Simulation summary

4H-SiC, silicon–hydrogen complex ($\mathrm{Si_{C}}$–$\mathrm{H_{i}}$), C k-site, spin moment 0 μB at q = +1, 1 μB at q = 0, not the ground-state structure at q = 0 but a metastable one
functional: hybrid DFT (HSE06)
remark: one charge is never the lowest (negative U); such barriers missed their lab check, and real ones can be far lower
Marcus capture barrier (electron capture at charge +1): 0.03 eV
classical capture barrier from the configuration-coordinate curves (hole capture at charge 0): 0.81 eV
Marcus capture barrier (hole capture at charge 0): 0.99 eV

diamond cubic Si in Fd-3m, Pt on Si's site next to interstitial C, net spin 1 μB at charge +1 and 0 μB at charge 0, in a metastable form at charge +1
functional: HISS
remark: the same atoms are lower as another defect; the spin is unsure; such barriers missed their lab check, and real ones can be far lower
Marcus capture barrier (electron capture at charge +1): 2.07 eV
Marcus capture barrier (hole capture at charge 0): 0.02 eV

C in Fd-3m, Rh on C's site, net spin 1 μB at charge 0 and 0 μB at charge -1
functional: DD-r2SCAN
remark: the spin is unsure; other motions may carry the capture; the carrier changes its orbital on the way; such barriers missed their lab check, and real ones can be far lower
Marcus capture barrier (electron capture at charge 0): 0.62 eV

AlN, zinc–hydrogen complex ($\mathrm{Zn_{Al}}$–$\mathrm{H_{i}}$), total magnetic moment 0 μB for q = 0 and 1 μB for q = -1, metastable configuration at q = 0
functional: DD-r2SCAN
remark: one charge is never the lowest (negative U); other motions may carry the capture; one vibration describes it poorly; the carrier changes its orbital on the way; from an extrapolated curve; such barriers missed their lab check, and real ones can be far lower
Marcus capture barrier (hole capture at charge -1): 0.15 eV

alpha-quartz SiO$_{2}$, carbon–fluorine complex ($\mathrm{C_{O}}$–$\mathrm{F_{O}}$), total magnetic moment 1 μB for q = +2 and 0 μB for q = +1, metastable configuration at q = +1
functional: HISS
remark: one charge is never the lowest (negative U); a lower electronic state was found; the pair isn't bound at some charges; one vibration describes it poorly; such barriers missed their lab check, and real ones can be far lower
Marcus capture barrier (electron capture at charge +2): 1.01 eV
classical capture barrier from the configuration-coordinate curves (hole capture at charge +1): 0.63 eV
Marcus capture barrier (hole capture at charge +1): 0.10 eV

alpha-Al2O3 in R-3c, Ta on Al's site, net spin 3 μB at charge -1 and 2 μB at charge -2
functional: hybrid DFT (HSE06)
remark: one vibration describes it poorly; from an extrapolated curve; such barriers missed their lab check, and real ones can be far lower
Marcus capture barrier (electron capture at charge -1): 0.50 eV

MgO, gold replacing magnesium, spin magnetic moments of 2 and 1 μB in charge states +1 and 0, respectively
functional: hybrid DFT (HSE06)
remark: the spin is unsure; the carrier changes its orbital on the way; such barriers missed their lab check, and real ones can be far lower
Marcus capture barrier (electron capture at charge +1): 1.54 eV
classical capture barrier from the configuration-coordinate curves (hole capture at charge 0): 0.32 eV
Marcus capture barrier (hole capture at charge 0): 0.24 eV

bixbyite In2O3 in Ia-3, Sn on In's site next to a vacancy of In, on the In site with 6 O neighbours at a mean 2.18 Å and the In site with 6 O neighbours at a mean 2.19 Å, net spin 1 μB at charge -1 and 0 μB at charge -2, in a metastable form at charge -2
functional: DD-r2SCAN
remark: one charge is never the lowest (negative U); the host also self-traps holes; such barriers missed their lab check, and real ones can be far lower
Marcus capture barrier (hole capture at charge -2): 0.25 eV

GaN, iron–vacancy complex ($\mathrm{Fe_{Ga}}$–$\mathrm{v_{N}}$), spin magnetic moments of 5 and 4 μB in charge states +1 and 0, respectively
functional: hybrid DFT (HSE06)
remark: such barriers missed their lab check, and real ones can be far lower
Marcus capture barrier (electron capture at charge +1): 0.64 eV
classical capture barrier from the configuration-coordinate curves (hole capture at charge 0): 0.51 eV
Marcus capture barrier (hole capture at charge 0): 0.50 eV

monoclinic Ga$_{2}$O$_{3}$, vanadium replacing gallium, 6-fold O-coordinated Ga site, mean distance 2.00 Å, total magnetic moment 0 μB for q = +2 and 1 μB for q = +1, metastable configuration for q = +2
functional: DFT (r2SCAN)
remark: such barriers missed their lab check, and real ones can be far lower
Marcus capture barrier (electron capture at charge +2): 0.50 eV

monoclinic ZrO2 in P21/c, interstitial C, net spin 0 μB at charge +4 and 1 μB at charge +3, in a metastable form at charge +3
functional: hybrid DFT (HSE06)
remark: one charge is never the lowest (negative U); such barriers missed their lab check, and real ones can be far lower
Marcus capture barrier (electron capture at charge +4): 0.01 eV

rutile (TiO$_{2}$), copper replacing titanium, spin magnetic moments of 2 and 1 μB in charge states -1 and -2, respectively
functional: HISS
remark: depends on the cell's size; such barriers missed their lab check, and real ones can be far lower
Marcus capture barrier (electron capture at charge -1): 1.15 eV

A-La$_{2}$O$_{3}$, antimony replacing lanthanum, total magnetic moment 1 μB for q = -1 and 0 μB for q = -2, metastable configuration at q = -2
functional: HISS
remark: one charge is never the lowest (negative U); the host also self-traps holes; such barriers missed their lab check, and real ones can be far lower
Marcus capture barrier (hole capture at charge -2): 1.72 eV

h-BN, carbon replacing boron, spin magnetic moments of 0 and 1 μB in charge states +1 and 0, respectively
functional: HISS
remark: other motions may carry the capture; such barriers missed their lab check, and real ones can be far lower
Marcus capture barrier (electron capture at charge +1): 1.01 eV

baddeleyite-type HfO$_{2}$, carbon–lanthanum complex ($\mathrm{C_{O}}$–$\mathrm{La_{Hf}}$), 4-fold Hf-coordinated O site, mean distance 2.20 Å, total magnetic moment 0 μB for q = -1 and 1 μB for q = -2, metastable configuration for q = -2
functional: DFT (r2SCAN)
remark: a lower electronic state was found; from an extrapolated curve; such barriers missed their lab check, and real ones can be far lower
Marcus capture barrier (electron capture at charge -1): 0.04 eV

HfZrO$_{4}$ in Pc, strontium replacing hafnium, spin magnetic moments of 0 and 1 μB in charge states 0 and -1, respectively
functional: HISS
remark: a lower electronic state was found; one charge is never the lowest (negative U); the host also self-traps holes; from an extrapolated curve; such barriers missed their lab check, and real ones can be far lower
Marcus capture barrier (hole capture at charge -1): 0.25 eV